Fe2Co5Ni [I4/mmm] (-3% uniaxial strain along [001], other dimensions held) was studied in DFT-r2SCAN, where its electronic DOS in a window of about ±0.2 eV centered on the Fermi energy equals 0.568 states/eV per atom, its spin polarization P close to the Fermi level equals -58.54 %, its largest atomic spin magnetic moment equals 2.908 Bohr magnetons, its atomic orbital magnetic moment (most magnetic element) equals 0.051 Bohr magnetons, its E<sub>strain</sub> equals 8.361 meV per atom and its σ (uniaxial, tension positive) equals -8.147 GPa.

Cu<sub>6</sub>Ge [#166] was studied in DFT-r2SCAN, where its mass density equals 8.957 g/cm³, its avg. NN distance r<sub>NN</sub> equals 2.471 angstrom, its a-axis lattice constant equals 4.079 angstrom, its c equals 17.52 angstrom and its average distance from the Ge site to its 8 nearest neighbors equals 2.503 angstrom.

Ni<sub>5</sub>AgIn<sub>9</sub> [#157] ((0001) plane strained biaxially by +1%) was studied in DFT-PBEsol, where its electronic DOS in a window of about ±0.4 eV centered on the Fermi energy equals 0.318 states/eV per atom and its average in-plane stress (tensile positive) equals 1.894 GPa.

Within DFT-r2SCAN, Ru<sub>2</sub>TaVO<sub>8</sub> [#44] is found to have a longest V bond length in the first coordination shell of 2.019 angstrom.